diffusion of the Ru self-interstitial along the coincidence interface of RuAl(110) with Ti(0001), matched at 10:18 surface cells, rotated by 5.3°, Ti strained by -2.2% and -4.2% / PBEsol (remark: the same calculation in r2SCAN missed its lab check; an idealized interface) / segregation energy referenced to the identical defect in bulk RuAl (negative values favor segregation) -4.92 eV
gaseous IrOF⁻, doublet, anion of: fluorooxoiridium / ωB97X-D3(BJ) / zero point energy (ZPE) 0.106 eV
TiN (Fm-3m), Mo on Ti's site / r2SCAN / Mo Bader charge 1.46 e / atomic magnetic moment of molybdenum 0.0 Bohr magnetons / relaxation volume ΔV_rel 1.0 Å3 / minimum Mo-N distance 2.17 Å
amorphous Ta2O5 with 4.7 OH per 100 Å² of surface, reaction [C5H7O2]* + Ru(EtCp)2 → EtCp* + [C5H7O2]Ru(EtCp)* (Ru(EtCp)2 = bis(ethylcyclopentadienyl)ruthenium) at a full inhibitor layer of acetylacetone (enol) (bound by Hacac + OH* → C5H7O2* + H2O; 3.1 per nm²), 1.27 nm² cell, gas at 10 Pa / transition-state theory on rev-vdW-DF2//r2SCAN+rVV10 (remark: not checked against measurements; a higher saddle may lie on the way; crowded by its periodic images; from a constrained structure, not a true saddle; one patch of a glass that a learned potential made; the constraint may raise the top; the product can fall back, so it assumes a further step that takes 1 s; the slab has a lower form; with estimated vibrations) / log10(net TOF / s⁻¹) at 150 °C, without competing reactions -47.5 / log10(net TOF / s⁻¹) at 250 °C, without competing reactions -41.4 / log10(net TOF / s⁻¹) at 350 °C, without competing reactions -37.2